Calculated properties

At the PBE+D3(BJ) level, a sheet of alpha-SnO [P4/nmm] (1 layer) shows an E_f of -1.2 eV atom⁻¹.

According to PBE, the (0 1 0) face of orthorhombic Hf₂CN [Pmmn, no. 59] (4.6 Å film) has a surface energy of 1.8 J/m².

At the PET-OMat-S (machine-learned potential) level, a neutral Sb_Te center (site 1 of 6) in a sheet of Bi₃SbTe₆ (20-atom cell, from the pure elements) shows a formation energy of 1.0 eV.

According to PET-OMat-S (machine-learned potential), orthorhombic PdPtSn₈ [C222, no. 21] has a polycrystalline transverse sound velocity of 1.583 km s⁻¹ and a Debye temperature from elastic constants of 180.7 K.

At the r2SCAN level, a Ba_La center in tetragonal LaIrSi₃ [I4mm, no. 107] (1 in 5) shows a density of states within about 0.4 eV of the Fermi energy of 0.289 states/eV per atom.

At the r2SCAN level, monoclinic LuScSi₂O₇ [C2, no. 5] shows a me* of 2.14 m_0.

At the PBEsol level, a neutral V_Mg center (site 1 of 2) in orthorhombic Mg₂Hg [Pnma, no. 62] (24-atom cell) shows a density of states within about 0.4 eV of the Fermi energy of 0.325 states/eV per atom.

According to rev-vdW-DF2, the (0 1 0) face of orthorhombic Hf₂Ti₂CN [Cmmm, no. 65] (15.3 Å film) has a calculated E_gap of 0.0 eV.